DFT results

Task: estimate the r²SCAN+rVV10 result for Sr3WN4 in P-42_1c, No. 114.
Answer: theoretical density 6.10 g cm⁻³, formation energy ΔE_cp relative to the most competing phases 127 meV per atom and cohesive energy 5.26 eV atom⁻¹

Task: estimate the r²SCAN result for 4H-BaRhO3 in P63/mmc.
Answer: theoretical density 6.94 g cm⁻³, formation energy ΔE_cp relative to the most competing phases 15 meV per atom, cohesive energy 5.05 eV atom⁻¹ and total density of states (TDOS) at E_F 0.49 per eV per atom

Task: estimate the r²SCAN result for ScMg2Pt in Fm-3m, No. 225.
Answer: theoretical density 6.78 g cm⁻³, formation energy ΔE_cp relative to the most competing phases 172 meV per atom, cohesive energy 3.82 eV atom⁻¹ and total density of states (TDOS) at E_F 0.44 per eV per atom

Task: estimate the r²SCAN result for MnSn4Se5 in I4, No. 79.
Answer: theoretical density 5.76 g cm⁻³, formation energy ΔE_cp relative to the most competing phases 65 meV per atom and cohesive energy 3.38 eV atom⁻¹

Task: estimate the r²SCAN result for Cu8H in Fm-3m, No. 225 (without spin polarization).
Answer: theoretical density 8.97 g cm⁻³, cohesive energy 3.67 eV atom⁻¹ and total density of states (TDOS) at E_F 0.254 per eV per atom

Task: estimate the r²SCAN result for Ni3CoO6 in R-3, No. 148.
Answer: theoretical density 6.22 g cm⁻³, cohesive energy 4.71 eV atom⁻¹ and total density of states (TDOS) at E_F 0.36 per eV per atom

Q: What does PBE0 give for LiCa7Zr8(BO3)16 in P1, No. 1?
A: The theoretical density is 3.57 g cm⁻³ and the formation energy ΔE_cp relative to the most competing phases is 40 meV per atom.

Task: estimate the r²SCAN result for Sc3Mg4Al in P4mm.
Answer: theoretical density 2.44 g cm⁻³, formation energy ΔE_cp relative to the most competing phases 21 meV per atom, cohesive energy 2.96 eV atom⁻¹ and total density of states (TDOS) at E_F 0.49 per eV per atom

Q: What does r²SCAN+rVV10 give for HgIn2O4 in Fd-3m, No. 227?
A: The theoretical density is 8.29 g cm⁻³, the formation energy ΔE_cp relative to the most competing phases is 25 meV per atom and the cohesive energy is 3.93 eV atom⁻¹.

Task: estimate the r²SCAN result for Ta3C2 in R-3m, No. 166.
Answer: theoretical density 14.81 g cm⁻³, formation energy ΔE_cp relative to the most competing phases 3 meV per atom, cohesive energy 8.53 eV atom⁻¹ and total density of states (TDOS) at E_F 0.24 per eV per atom

Task: estimate the r²SCAN+rVV10 result for ordered Sb2Se2.625S0.375 in P-1, No. 2.
Answer: theoretical density 5.58 g cm⁻³, formation energy ΔE_cp relative to the most competing phases 2 meV per atom and cohesive energy 3.06 eV atom⁻¹

Task: estimate the r²SCAN+rVV10 result for BaZnS2 in Pnma.
Answer: theoretical density 4.53 g cm⁻³, formation energy ΔE_cp relative to the most competing phases 27 meV per atom and cohesive energy 4.22 eV atom⁻¹

Q: What does r²SCAN+rVV10 give for Zr2Co2In in P4/mbm, No. 127?
A: The theoretical density is 8.00 g cm⁻³, the formation energy ΔE_cp relative to the most competing phases is 3 meV per atom, the cohesive energy is 5.27 eV atom⁻¹ and the total density of states (TDOS) at E_F is 0.73 per eV per atom.

Task: estimate the r²SCAN result for Nb5In2 in I4/mmm, No. 139.
Answer: theoretical density 8.47 g cm⁻³, formation energy ΔE_cp relative to the most competing phases 125 meV per atom, cohesive energy 5.24 eV atom⁻¹ and total density of states (TDOS) at E_F 0.89 per eV per atom

Task: estimate the r²SCAN result for hexagonal barium monoaluminate in P6_3, No. 173.
Answer: theoretical density 4.07 g cm⁻³, formation energy ΔE_cp relative to the most competing phases -23 meV per atom and cohesive energy 6.27 eV atom⁻¹

Q: What does r²SCAN give for Ga2SiS in I-42d, No. 122?
A: The theoretical density is 3.85 g cm⁻³, the formation energy ΔE_cp relative to the most competing phases is 51 meV per atom and the cohesive energy is 3.66 eV atom⁻¹.

Task: estimate the optB86b-vdW result for Ta5Se2 in I4/mmm, No. 139.
Answer: theoretical density 13.43 g cm⁻³, formation energy ΔE_cp relative to the most competing phases 3 meV per atom and total density of states (TDOS) at E_F 0.64 per eV per atom

Q: What does r²SCAN give for SrCaSi in Pnma?
A: The theoretical density is 2.85 g cm⁻³, the formation energy ΔE_cp relative to the most competing phases is -19 meV per atom and the cohesive energy is 3.40 eV atom⁻¹.

Q: What does r²SCAN+rVV10 give for paraelectric lead bismuth niobate?
A: The theoretical density is 8.47 g cm⁻³, the formation energy ΔE_cp relative to the most competing phases is 22 meV per atom and the cohesive energy is 5.55 eV atom⁻¹.

Q: What does r²SCAN give for clinopyroxene NaTiSi2O6?
A: The theoretical density is 3.38 g cm⁻³, the formation energy ΔE_cp relative to the most competing phases is -15 meV per atom and the cohesive energy is 6.17 eV atom⁻¹.

Q: What does r²SCAN+U give for TmCu4Al7O16 in P2/m?
A: The theoretical density is 5.23 g cm⁻³ and the formation energy ΔE_cp relative to the most competing phases is 112 meV per atom.

Task: estimate the r²SCAN result for Sc5ZrN6 in C2/m.
Answer: theoretical density 4.83 g cm⁻³, formation energy ΔE_cp relative to the most competing phases -8 meV per atom, cohesive energy 6.72 eV atom⁻¹ and total density of states (TDOS) at E_F 0.13 per eV per atom

Task: estimate the r²SCAN+rVV10 result for Nd4AsS3 in I4/mmm, No. 139.
Answer: theoretical density 6.34 g cm⁻³, formation energy ΔE_cp relative to the most competing phases 2 meV per atom and total density of states (TDOS) at E_F 0.41 per eV per atom

Task: estimate the r²SCAN result for GdAuGa2 in Cmcm, No. 63.
Answer: theoretical density 10.58 g cm⁻³, formation energy ΔE_cp relative to the most competing phases 7 meV per atom, cohesive energy 3.98 eV atom⁻¹ and total density of states (TDOS) at E_F 0.29 per eV per atom